{"formula": "wurtzite aluminum nitride", "sg": "P63mc", "case": "Ge-Mg pair (Ge_Al–Mg_Al), q = 0", "xc": "r2SCAN", "remark": "such values missed their lab check", "N 1s binding energy shift relative to defect-free bulk in the initial-state approximation (single atom 1.1 Å from the defect centre) [eV]": 0.31, "N 1s binding energy shift relative to defect-free bulk in the initial-state approximation (single atom 2.4 Å from the defect centre) [eV]": 0.95, "initial-state ΔEB(N 1s), defective minus perfect crystal, for a single atom 2.5 Å from the defect centre (lower signed value of 2 site types there) [eV]": -0.74, "N 1s BE(defective) − BE(pristine), initial state only, single atom, higher-valued of 2 kinds of site at 2.5 Å from the defect centre [eV]": 0.92, "N 1s binding energy shift relative to defect-free bulk in the initial-state approximation (single atom 2.6 Å from the defect centre) [eV]": -0.62, "N 1s binding energy shift relative to defect-free bulk in the initial-state approximation (single atom 3.3 Å from the defect centre) [eV]": 0.89}